Computed values

formula	system	theory	remark	ε(+2/+1) − E_VBM (monolayer WSe2) [eV]
V_O near the interface of amorphous HfO2 deposited on monolayer WSe2	at a depth of 2.0 Å in amorphous HfO2 from interface 2, 3-fold coordinated by Hf	r²SCAN+rVV10	one site in one model; one charge is only metastable; a lower structure may be missing; the same calculation in HSE06 missed its lab check	1.48